DFT results

Calculations on selenium on the oxygen site in baddeleyite (zirconia) (charge +1, spin 1/2, on the O site with 3 Zr at a mean 2.09 Å, about C1 symmetry, nucleus: Zr with 6 O at 2.05 to 2.28 Å and 1 Se at 2.54 Å, 2.54 Å from the atom with the most spin) with r2SCAN on HSE06 geometries (remark: this charge is never the stable one; the isotropic part is numerically unsure by about 3 MHz; the isotropic part lacks core polarization; in a test radical the isotropic part was over 25% off the all-electron value) yield an a_iso(⁹¹Zr) of -15.1 MHz.